Simulation summary

| crystal | space group | case | method | mean atomic volume [Å³/atom] |
|---|---|---|---|---|
| KBrF$_{6}$ | R$\bar{3}$m | - | PET-MAD-S 1.6 (machine-learned potential) | 14.9 |
| Ti$_{3}$VC$_{2}$P$_{2}$ | P$\bar{3}$m1 | - | HSEsol | 11.7 |
| In$_{3}$B$_{3}$N$_{4}$P$_{2}$ | Amm2 | P = 10 GPa | r2SCAN+D3(BJ) | 12.9 |
| ordered GeSe$_{0.5}$Te$_{0.5}$ | Cm | - | r2SCAN+rVV10 | 27.0 |
| PbCd2S3 | P3m1 | - | DFT (PBEsol) | 27.7 |
| chalcopyrite ZnSnP$_{2}$ | - | (001) plane strained biaxially by -2% | r2SCAN meta-GGA | 22.1 |
| Cu$_{4}$AgGa | Cmmm | - | r2SCAN meta-GGA | 13.0 |
| Ba$_{2}$Li$_{2}$HfS$_{5}$ | C2/m | - | r2SCAN+rVV10 | 22.9 |